Calculated properties

the Ba2NiO4(001) surface (I4/mmm) (19.3 Å film) was studied in OFR2 (remark: doubtful: it includes the strain energy of another functional's geometry), where its E_surf equals 0.35 J/m².

Within MACE-MPA-0 (machine-learned potential), HfSn4S9Se (Cm) (remark: doubtful: it includes the strain energy of another functional's geometry) is found to have a ΔEf of -0.58 eV/atom.

Within DFT (LDA), a Sb_Se center (site 2 of 2) in Cd2Hg3S3Se2 (Imm2) (1 in 6) (remark: doubtful: it includes the strain energy of another functional's geometry) is found to have a substitution energy of 1.74 eV.

A Ga_Au center in YAuAl (Pnma) (1 in 8) was studied in hybrid DFT (HSE06), where its density of states within about 0.4 eV of the Fermi energy equals 0.377 states/eV per atom.